formula	case	functional	remark	weakening of adsorption relative to the clean surface (positive if weaker) [eV]
CH2OH adsorbed on Ru(0001) precovered with 0.6 cymene per nm²	1.59 nm² cell, cymene: p-cymene	RPBE//rev-vdW-DF2	the same calculation in rev-vdW-DF2 missed its lab check on clean surfaces; the clean surface's cell may differ in width	0.08
MoO₂I₂ on Mo(321) with 7.2 preadsorbed CH₃ per nm²	slab area 1.11 × 10⁻¹⁴ cm² per cell	RPBE//rev-vdW-DF2	the same calculation in rev-vdW-DF2 missed its lab check on clean surfaces; the layer rearranges into a higher form than its reference, and a lower one may exist; it may split as it lands; the search may have missed a lower arrangement of the layer	3.94
atomic I adsorbed on Ni/Si-terminated NiSi(111) precovered with 1.3 iPr-amd per nm²	1.54 nm² cell, iPr-amd: N,N'-diisopropylacetamidinate	RPBE//rev-vdW-DF2	the same calculation in rev-vdW-DF2 missed its lab check on clean surfaces; the layer rearranges into a higher form than its reference, and a lower one may exist; the clean surface's cell may differ in width	0.62